Simulation summary

When PdAuNiSn2 (P3m1) is calculated with r²SCAN, the lattice constant a is 4.381 Å and the lattice constant c is 10.96 Å.
We ran r²SCAN on VGeO4 (I-4) and found that its lattice constant a is 5.127 Å and its lattice constant c is 8.130 Å.
When the point defect Zr_Ti in Ti2Nb2GaC3 (P63/mmc) (25% Zr) is calculated with r²SCAN, the lattice constant a is 3.152 Å, the lattice constant c is 23.79 Å, the mean distance from the doped site to its 3 nearest neighbours is 2.250 Å and the change in volume per atom is 2.924 %.
We ran HSE06+D3 on Sb2AsSe2 (C2/m) and found that its lattice constant a is 11.01 Å, its lattice constant b is 4.018 Å, its lattice constant c is 12.90 Å, its density is 6.091 g/cm³, its mean distance to the nearest neighbour is 2.557 Å and its β of the conventional cell is 114.4 °.
We ran r²SCAN on the point defect Sn_Al (site 1 of 2) in MgZr12Al3 (P4/mmm) (1 in 6) and found that its lattice constant a is 4.419 Å, its lattice constant c is 17.60 Å, its mean distance from the doped site to its 12 nearest neighbours is 3.138 Å and its change in volume per atom is 0.813 %.
When the point defect Cd_Au in L11 AuCu (1 in 16) is calculated with r²SCAN, the lattice constant a is 2.835 Å, the lattice constant c is 12.82 Å, the mean distance from the doped site to its 12 nearest neighbours is 2.775 Å and the change in volume per atom is 0.381 %.
When Y substituting for Sr in SrBi2O6 (P-31m) (1 in 6) is calculated with r²SCAN, the lattice constant a is 5.594 Å, the lattice constant c is 5.225 Å, the mean distance from the doped site to its 6 nearest neighbours is 2.378 Å and the change in volume per atom is -1.815 %.
When the point defect Ge_Si in Ca2Pd3Si (R-3m) (25% Ge) is calculated with r²SCAN, the lattice constant a is 5.605 Å, the lattice constant c is 12.11 Å, the mean distance from the doped site to its 6 nearest neighbours is 2.647 Å and the change in volume per atom is 0.707 %.
We ran GGA-PBEsol on Ag5In2Sn2 (P-1) and found that its lattice constant a is 3.098 Å, its lattice constant b is 5.406 Å, its lattice constant c is 11.51 Å, its density is 9.240 g/cm³, its mean distance to the nearest neighbour is 2.855 Å and its shortest distance between two atoms is 2.842 Å.
We ran GGA-PBEsol on Ba2CaFeO6 (Fm-3m) and found that its lattice constant a is 8.163 Å, its density is 5.698 g/cm³, its mean distance to the nearest neighbour is 2.089 Å and its shortest distance between two atoms is 1.837 Å.
We ran r²SCAN on CaTiIr2Ge (I-4m2) and found that its lattice constant a is 4.051 Å and its lattice constant c is 11.26 Å.
When Ga2Al3N5 (R3m) is calculated with r²SCAN, the lattice constant a is 3.126 Å and the lattice constant c is 38.30 Å.